Simulation summary

## Ta₃Ir (#223)
PET-OMat-S (machine-learned potential) results
VRH shear modulus G: 101.9 GPa
isotropic Young's modulus in the Voigt–Reuss–Hill (VRH) scheme: 266.1 GPa
stiffness matrix element C11: 448.8 GPa
stiffness matrix element C12: 118.6 GPa
stiffness matrix element C44: 72.95 GPa
highest Gamma-point phonon wavenumber of the calculated cell: 256.7 1/cm

## La5As4Bi (I4/mmm), (110) surface, 6.2 Å film
HSE06 results
calculated direct band gap: 0.316 eV

## ScMnGe(100) (#129), 9.5 Å film
LDA results
remark: doubtful: it includes the strain energy of another functional's geometry
surface formation energy: 2.1 J/m^2

## Cs2AgRhF6 (Fm-3m), (110) surface, 6.2 Å film
PBEsol results
electron affinity χ: 4.1 eV

## Ir₇Cu (#225)
r2SCAN results
electronic density of states near the Fermi level (within about 0.4 eV): 1.144 states/eV per atom

## UAsS(100) (#129), 9.5 Å film
rVV10 results
remark: doubtful: the cell isn't fully relaxed
electronic density of states near the Fermi level (within about 0.2 eV): 1.161 states/eV per atom
near-EF spin polarization: 85.59 %
largest single-site spin moment (m_max): 2.256 μ_B

## Gd₂BiO₂(100) (#139), 3.9 Å film
HSE06 results
calculated band gap: 0.0 eV

## W₂MoCrN₄(112̄0) (#187), 5.6 Å film
r2SCAN+rVV10 results
electronic density of states near the Fermi level (within about 0.2 eV): 0.468 states/eV per atom